Cu₂Al₃ (P3̄m1, #164) by PBEsol + Boltzmann transport (remark: the same calculation in r2SCAN missed its lab check) → phonon-limited resistivity at 295 K (along a) 6.76 μΩ cm, phonon-limited resistivity at 295 K (along c) 8.41 μΩ cm, phonon-limited resistivity at 295 K (averaged over directions) 7.24 μΩ cm